Simulation summary

ilmenite-type ZnGeO3 [R-3]
functional: PBE
GH: 46.96 GPa
Young's modulus (Voigt–Reuss–Hill average): 128.5 GPa
elastic stiffness coefficient c11: 324.1 GPa
elastic stiffness coefficient c12: 142.2 GPa
elastic stiffness coefficient c13: 82.40 GPa

HfSrO2 [R3m, #160]
functional: MACE-MPA-0 (machine-learned potential)
GH: 22.94 GPa
Young's modulus (Voigt–Reuss–Hill average): 62.15 GPa
elastic stiffness coefficient c11: 116.4 GPa
elastic stiffness coefficient c12: 87.16 GPa
elastic stiffness coefficient c13: 23.85 GPa
elastic stiffness coefficient c33: 141.8 GPa

Ag (silver)
functional: PET-MAD-S 1.6 (machine-learned potential)
GH: 30.07 GPa
Young's modulus (Voigt–Reuss–Hill average): 80.58 GPa
elastic stiffness coefficient c11: 107.1 GPa
elastic stiffness coefficient c12: 72.38 GPa
elastic stiffness coefficient c44: 43.41 GPa
polycrystalline Poisson's ratio ν (Hill average): 0.340
experimental value: shear modulus = 27 GPa (approximate), Young's modulus = 76 GPa (fcc), C11 = 119 GPa (single crystal), C12 = 90.7 GPa (single crystal), C44 = 46.1 GPa (fcc, 298 K), Poisson's ratio = 0.38 (fcc)

PtCo3Si4 [R3, #146]
functional: PET-OMat-S (machine-learned potential)
GH: 75.48 GPa
Young's modulus (Voigt–Reuss–Hill average): 201.9 GPa
elastic stiffness coefficient c11: 307.5 GPa
elastic stiffness coefficient c12: 154.6 GPa
elastic stiffness coefficient c13: 147.3 GPa
elastic stiffness coefficient c33: 348.9 GPa

FeInO3 [Pm-3m, #221]
functional: SevenNet-0 (machine-learned potential)
GH: 38.36 GPa
Young's modulus (Voigt–Reuss–Hill average): 104.3 GPa
elastic stiffness coefficient c11: 158.5 GPa
elastic stiffness coefficient c12: 106.7 GPa
elastic stiffness coefficient c44: 49.90 GPa
polycrystalline Poisson's ratio ν (Hill average): 0.360

TiNbAl6 [P4/mmm]
functional: PET-OMat-S (machine-learned potential)
GH: 86.71 GPa
Young's modulus (Voigt–Reuss–Hill average): 206.5 GPa
elastic stiffness coefficient c11: 198.8 GPa
elastic stiffness coefficient c12: 82.82 GPa
elastic stiffness coefficient c13: 51.99 GPa
elastic stiffness coefficient c33: 230.4 GPa

pyrite-type CdS2
functional: PBEsol
GH: 26.18 GPa
Young's modulus (Voigt–Reuss–Hill average): 70.32 GPa
elastic stiffness coefficient c11: 110.5 GPa
elastic stiffness coefficient c12: 56.76 GPa
elastic stiffness coefficient c44: 25.73 GPa

V3Sc3N8 [P-6, #174]
functional: PET-OMat-S (machine-learned potential)
GH: 20.13 GPa
Young's modulus (Voigt–Reuss–Hill average): 57.30 GPa
elastic stiffness coefficient c11: 138.0 GPa
elastic stiffness coefficient c12: 119.6 GPa
elastic stiffness coefficient c13: 98.05 GPa
elastic stiffness coefficient c33: 229.0 GPa